Simulation summary

Task: estimate the HSE result for orthorhombic Ca2IrPdP2 (Pmc21).
Answer: theoretical E_gap 0.00 eV

Task: estimate the r²SCAN result for tetragonal Sc2Ga8Al (P4/mmm).
Answer: theoretical E_gap 0.00 eV

Q: What does HSE give for tetragonal Sr4Fe3MoO12 (P4/mmm)?
A: The theoretical E_gap is 1.01 eV.

Task: estimate the HSE result for monoclinic MgAm2VO6 (C2/m).
Answer: theoretical E_gap 2.23 eV

Q: What does HSE give for cubic Rb2BiPuO6 (Fm-3m)?
A: The theoretical E_gap is 2.08 eV.

Task: estimate the HSE result for tetragonal NaTl2PS4 (I-42m).
Answer: theoretical E_gap 1.96 eV

Task: estimate the HSE result for monoclinic Y2AuP2O (C2/m).
Answer: theoretical E_gap 0.00 eV

Task: estimate the HSE result for orthorhombic CsSeCN (Pnma).
Answer: theoretical E_gap 4.93 eV

Task: estimate the HSE result for monoclinic C10H12N4O (P2/c).
Answer: theoretical E_gap 2.42 eV

Q: What does HSE give for monoclinic Li2MnSnS4 (Pc)?
A: The theoretical E_gap is 3.18 eV.

Task: estimate the r2SCAN+rVV10 result for K2Ta3Cl9 (C2/m).
Answer: theoretical E_gap 1.45 eV

Q: What does HSE give for monoclinic ordered SnSe0.5S1.5 (Pm)?
A: The theoretical E_gap is 1.77 eV.

Task: estimate the HSE result for rhombohedral Rb2CePd3F12 (R-3m).
Answer: theoretical E_gap 3.16 eV

Q: What does r²SCAN give for tetragonal BiHfNbO6 (P42nm)?
A: The theoretical E_gap is 2.67 eV.

Q: What does HSE give for tetragonal Ni5GaAs (P4/mmm)?
A: The theoretical E_gap is 0.00 eV.

Task: estimate the HSE result for MnRhTiO6 (P-31c).
Answer: theoretical E_gap 0.81 eV

Task: estimate the r²SCAN result for orthorhombic RhIr2 (Immm).
Answer: theoretical E_gap 0.00 eV

Task: estimate the HSE result for monoclinic LaIn2PuTe4 (P2/m).
Answer: theoretical E_gap 0.60 eV

Task: estimate the HSE result for SrEr2Se4 (Pnma) (remark: 4f levels left out).
Answer: theoretical E_gap 2.16 eV

Q: What does HSE give for langasite-type Ca3Ga3TaSi2O14?
A: The theoretical E_gap is 5.88 eV.

Task: estimate the HSE result for cubic Rb2MgHgF6 (Fm-3m).
Answer: theoretical E_gap 5.15 eV

Q: What does HSE give for orthorhombic Sc2Co2Si (Immm)?
A: The theoretical E_gap is 0.00 eV.

Q: What does HSE give for K2Ti8O17 (C2/m)?
A: The theoretical E_gap is 4.52 eV.

Q: What does HSE give for Rb3Ce3PaTe8 (R-3m)?
A: The theoretical E_gap is 2.12 eV.